DFT results

At the HSE06 level, Al on Zr's site next to interstitial H in monoclinic ZrO2 (space group P21/c) (charge -1, spin 1/2, about C1 symmetry, nucleus: Zr with 7 O at 2.07 to 2.32 Å, 3.32 Å from the atom with the most spin) (remark: hardly checked against measurements for such a metal; this charge is never the stable one; much of the isotropic part may be the PAW potential's error; the isotropic part is numerically unsure by about 3 MHz; the orbital term is left out, and may be large; the isotropic part lacks core polarization) shows a principal ⁹¹Zr hyperfine value (smallest in size) of 9.15 MHz, a principal ⁹¹Zr hyperfine value (middle in size) of 14.4 MHz and a principal ⁹¹Zr hyperfine value (largest in size) of 17.3 MHz. According to HSE06, the Al-C pair (AlZr–CO) in ordered Hf0.5Zr0.5O2 (space group Pc) (polar orthorhombic phase, Hf and Zr in alternate (001) planes, charge 0, spin 1/2, on the O site with 1 Hf and 2 Zr at a mean 2.11 Å, about C1 symmetry, nucleus: Zr with 7 O at 2.11 to 2.29 Å, 3.09 Å from the atom with the most spin) (remark: the isotropic part is numerically unsure by about 3 MHz; the isotropic part lacks core polarization) has a principal ⁹¹Zr hyperfine value (smallest in size) of -9.77 MHz, a principal ⁹¹Zr hyperfine value (middle in size) of -10.2 MHz and a principal ⁹¹Zr hyperfine value (largest in size) of -13.6 MHz.